DFT results

We ran PBEsol on ordered LiI₀.₉₃₇₅Br₀.₀₆₂₅ in Im3̄m, #229 and found that its lattice constant a is 11.78 Å.

When MoSSe in Cm, #8 is calculated with PET-MAD-S 1.6+D3(BJ) (machine-learned potential), the volume is 19.3 Å³ per atom.

When Cu4OS in P-43m is calculated with PBEsol (remark: doubtful), the elastic constant C11 is 82.72 GPa and the elastic constant C12 is 74.56 GPa.

We ran r2SCAN on a (101̄0) slab of titanium (about 13 Å thick, with Ta for the outermost Ti) and found that its density of states within about 0.2 eV of the Fermi level is 1.273 states/eV per atom.

We ran r²SCAN+rVV10 on the (112̄0) facet of CoNi in R3̄m, #166 (6.1 Å film) and found that its density of states within about 0.2 eV of the Fermi level is 0.925 states/eV per atom and its largest spin moment on one atom is 2.077 μB.

We ran WC on the (010) facet of ordered In₀.₅Ga₀.₅P₀.₅As₀.₅ in Pm, #6 (18.3 Å film) (remark: doubtful: it includes the strain energy of another functional's geometry) and found that its surface energy is 0.63 J/m².

When the (100) facet of CuH₂ in P4₂/mnm, #136 (10.4 Å film) is calculated with LDA, the work function is 5.32 eV.

We ran MEAM (force field) on the (001) facet of iron in Fm3̄m, #225 (8.5 Å film) and found that its surface energy is 2.35 J/m². Experiment gives Fe (phase not stated) a mean surface energy of 1.95 J/m² (crystal-vapor).

When the (010) facet of ordered Mg₀.₅Zn₀.₅O in C2/m, #12 (4.5 Å film) is calculated with PBEsol, the mean distance to the nearest neighbour is 2.022 Å, the distance between the film's outermost nuclei is 2.939 Å and the shortest distance between two atoms is 1.982 Å.

We ran PBE on a neutral oxygen self-interstitial in rutile tin dioxide (24-atom cell, Sn-rich) (remark: doubtful: it includes the strain energy of another functional's geometry) and found that its formation energy is 5.09 eV.

When a nanosheet of platinum disulfide in P3̄m1, #164 (5 layers) is calculated with r2SCAN, the hole mass (harmonic mean over directions) is 1.236 m_e.

We ran r2SCAN on a sheet of MnZnCl4 and found that its largest spin moment on one atom is 4.444 μB.

When the (100) facet of monoclinic tungsten diphosphide (14.8 Å film) is calculated with MACE-MPA-0 (machine-learned potential), the surface energy is 1.61 J/m².

We ran PBE0@PBE on the (112̄0) facet of InAl₂P₂As in P3m1, #156 (4.0 Å film) and found that its theoretical smallest direct gap is 3.559 eV.

When the (110) facet of fct CoPt (7.6 Å film) is calculated with rVV10 (remark: doubtful: it includes the strain energy of another functional's geometry), the surface energy is 2.34 J/m².

We ran PBEsol on Zn₃SnTe₄ in Pm3̄m, #221 and found that its density is 6.905 g/cm³, its mean distance to the nearest neighbour is 2.916 Å, its lattice constant a is 5.833 Å, its mean distance from Sn to its 6 nearest neighbours is 2.916 Å and its mean distance from Zn to its 6 nearest neighbours is 2.916 Å.

We ran PBE on a sheet of WMoS2Se2 in Cm (2 layers) (remark: doubtful) and found that its ionization potential is 5.19 eV.

When bismuth substituting for germanium (next to 2 Ge and 2 Si) in ordered Si₀.₅Ge₀.₃₇₅Sn₀.₁₂₅ in Pm, #6 (16.7% Bi) is calculated with AM05, the theoretical gap between filled and empty levels is 0.000 eV.

When a sheet of As3Sb3Se4Te5 is calculated with r²SCAN+rVV10 (remark: doubtful), the electron affinity is 4.07 eV.

When manganese disulfide in P1̄, #2 is calculated with PBE+D3(BJ) (remark: doubtful: the gap is so narrow that the bands may be inverted), the hole mass (harmonic mean over directions) is 1.200 m_e.

We ran r²SCAN+rVV10 on the (100) facet of ordered Si₀.₅Sn₀.₅ in Ama2, #40 (4.2 Å film, hydrogen-capped) and found that its electron affinity is 3.05 eV.

We ran RPBE on the (100) surface of YCrO3 in Pnma (11.1 Å film) (remark: not the ground state) and found that its electron affinity is 3.15 eV.

When ordered Mg₀.₅Zn₀.₅Sn₀.₇₅Ge₀.₂₅O₃ in R3, #146 is calculated with rigid-ion Morse (force field), the elastic Debye temperature is 500.9 K.

We ran r2SCAN on ordered Sn₀.₂₅Si₀.₇₅ in P2₁/m, #11 and found that its lattice constant a is 6.666 Å, its lattice constant b is 3.952 Å and its lattice constant c is 7.053 Å.

When TaMoN2 in P-6 is calculated with r2SCAN (remark: doubtful: the average over energy may be far from the value at the Fermi level itself, and can even change the other way), the density of states within about 0.4 eV of the Fermi level is 0.440 states/eV per atom.

When Fe₇WNi₂ in Amm2, #38 is calculated with PET-OMat-S (machine-learned potential), the volume is 11.8 Å³ per atom.

When the (112̄0) facet of CSi₃ in P3m1, #156 (5.0 Å film) is calculated with PBE, the theoretical band gap is 0.00 eV.

When lead substituting for aluminum in MgScAlO₄ in R3m, #160 (1 in 4) is calculated with PBE, the substitution energy is 7.35 eV.

When In₃P₂Sb in P3m1, #156 is calculated with LDA (remark: doubtful: it includes the strain energy of another functional's geometry), the formation energy is -0.10 eV per atom.

We ran LDA on Zr₂CoNiIn in Cmmm, #65 (remark: doubtful: it includes the strain energy of another functional's geometry) and found that its formation energy is -0.51 eV per atom.

When the (10-10) surface of wurtzite CdS in P63mc (10.7 Å film) is calculated with PBE+D3(BJ), the electron affinity is 4.43 eV. In experiments on CdS (P63mc), the electron affinity is 4.5 eV (approximate value).

When ordered Cs₀.₅Li₀.₅Br₀.₇₅Cl₀.₂₅ in P4mm, #99 is calculated with PET-OMat-S (machine-learned potential), the formation energy is -1.85 eV per atom.